First-principles data

r²SCAN+D3(BJ) predicts that an isolated sheet of YSI (space group Pmmn) (1-layer) has a calculated smallest direct gap of 3.234 eV.

PBEsol gives NbGe2 (space group P3212) a density of states within about 0.4 eV of the Fermi level of 0.356 states/eV per atom.